compound & case & method & remark & intrinsic coercive field from the path's steepest slope (forward) [MV/cm] & intrinsic coercive field from the path's steepest slope (backward) [MV/cm] \\
\hline
wurtzite-structure GaN containing 4.17 at.% zinc and 4.17 at.% silicon relative to total cations & 0 GPa, one Ga44Zn2Si2N48 quasirandom supercell, spatially uniform +P to −P switching through P6_3/mmc & DFT (PBEsol) & the same calculation in r2SCAN+rVV10 missed its lab check; real films switch at far lower fields & 39.8 & 40.3 \\
polar orthorhombic ZrO2 (space group 29) with cation-site Ba at 3.12% and compensating O vacancies on 1.56% of the O sublattice & (111) film with εxx = εyy = +3% in the film plane, one Zr31BaO63 SQS supercell, homogeneous reversal, former spacer layers carrying the polarization afterwards and former polar layers acting as spacers & DFT (PBEsol) & the same calculation in r2SCAN+rVV10 missed its lab check; real films switch at far lower fields & 4.9 & 4.1 \\
polar orthorhombic (Pca21) Hf0.5Zr0.5O2 with Sn on 12.5% of the cation sites & stress-free, one quasi-random Hf14Zr14Sn4O64 cell, uniform polarization reversal with oxygen crossing the cation planes, through Pbcm & r2SCAN meta-GGA & the same calculation in r2SCAN+rVV10 missed its lab check; real films switch at far lower fields & 15.4 & 15.5 \\
Ce-doped polar orthorhombic ZrO2 (Pca2₁) with Ce on 6.25% of cation sites & (111) film with εxx = εyy = -1% in the film plane, one Zr30Ce2O64 SQS supercell, homogeneous reversal, former spacer layers carrying the polarization afterwards and former polar layers acting as spacers & r²SCAN+rVV10 & this method missed its lab check; real films switch at far lower fields & 8.2 & 8.2 \\
wurtzite GaN doped with 16.7% Lu on the cation sites & (0001) thin film, in-plane biaxial strain -2%, one Ga40Lu8N48 quasirandom supercell, homogeneous ferroelectric switching along the path through the planar h-BN-like configuration & r2SCAN meta-GGA & the same calculation in r2SCAN+rVV10 missed its lab check; real films switch at far lower fields & 47.3 & 46.0 \\
polar orthorhombic (Pca21) HfO2 with Al on 3.12% of the cation sites and Nb on 3.12% of the cation sites & stress-free, one quasi-random Hf30AlNbO64 cell, uniform polarization reversal with the polar and spacer layers swapping roles & DFT-LDA & the same calculation in r2SCAN+rVV10 missed its lab check; real films switch at far lower fields & 17.4 & 17.7 \\
wurtzite-structure GaN containing 16.7 at.% zinc and 16.7 at.% titanium relative to total cations & 0 GPa, one Ga32Zn8Ti8N48 quasirandom supercell, spatially uniform +P to −P switching through P6_3/mmc & r²SCAN+rVV10 & this method missed its lab check; real films switch at far lower fields & 28.4 & 28.6 \\
wurtzite-structure AlN containing 25 at.% magnesium and 12.5 at.% tantalum relative to total cations & 0 GPa, one Al30Mg12Ta6N48 quasirandom supercell, spatially uniform +P to −P switching through P6_3/mmc & DFT-LDA & the same calculation in r2SCAN+rVV10 missed its lab check; real films switch at far lower fields & 9.8 & 8.7 \\
polar orthorhombic HfO2 (space group 29) with cation-site Sr at 3.12% and compensating O vacancies on 1.56% of the O sublattice & (111)-oriented film at +2% epitaxial strain, biaxial, one Hf31SrO63 special quasirandom structure, uniform switching through the t-phase & r²SCAN+rVV10 & this method missed its lab check; the tetragonal structure is no minimum here, so the path may pass by others; real films switch at far lower fields & 12.4 & 8.7 \\
polar orthorhombic (Pca21) ZrO2 with Ca on 3.12% of the cation sites and compensating vacancies on 1.56% of the O sites & (001) film at -3% biaxial strain, one quasi-random Zr31CaO63 cell, uniform polarization reversal with the polar and spacer layers swapping roles & DFT-LDA & the same calculation in r2SCAN+rVV10 missed its lab check; real films switch at far lower fields & 13.7 & 10.4 \\
polar orthorhombic HfO2 containing Sn on 6.25% of cation sites and uncompensated V_O on 1.56% of O sites & stress-free cell, one SQS of composition Hf30Sn2O63, uniform +P to -P reversal, polar ↔ spacer layers & DFT-LDA & the same calculation in r2SCAN+rVV10 missed its lab check; real films switch at far lower fields & 18.8 & 16.6 \\
polar orthorhombic Hf0.5Zr0.5O2 (space group 29) with cation-site Mn at 6.25% and compensating O vacancies on 3.12% of the O sublattice & 0 GPa, one Hf15Zr15Mn2O62 quasirandom supercell, spatially uniform +P to −P switching, cross-plane oxygen motion through Pbcm & r²SCAN+rVV10 & this method missed its lab check; real films switch at far lower fields & 16.0 & 16.1 \\
wurtzite ZnO doped with 41.7% Mg on the cation sites & 0 GPa, one Zn28Mg20O48 quasirandom supercell, spatially uniform +P to −P switching through P6_3/mmc & DFT-LDA & the same calculation in r2SCAN+rVV10 missed its lab check; real films switch at far lower fields & 10.9 & 10.9 \\
wurtzite-type GaN with charge-balanced vacancy concentrations of 4.17% on the cation sublattice and 4.17% on the N sublattice & Ga46N46 cell at zero stress, uniform ferroelectric switching through the h-BN-like structure & r2SCAN meta-GGA & the same calculation in r2SCAN+rVV10 missed its lab check; real films switch at far lower fields & 39.4 & 39.4 \\
Nb-doped polar orthorhombic (Pca2_1) Hf0.5Zr0.5O2 with Nb on 12.5% of the cation sites and compensating vacancies on 3.12% of the cation sites & stress-free cell, one SQS of composition Zr14Hf13Nb4O64, uniform +P to -P reversal, polar ↔ spacer layers & r2SCAN meta-GGA & the same calculation in r2SCAN+rVV10 missed its lab check; real films switch at far lower fields & 8.7 & 7.6 \\
Ti-doped polar orthorhombic HfO2 (Pca2₁) with Ti on 9.38% of cation sites & stress-free cell, one SQS of composition Hf29Ti3O64, uniform +P to -P reversal, polar ↔ spacer layers & r²SCAN+rVV10 & this method missed its lab check; real films switch at far lower fields & 11.6 & 11.8 \\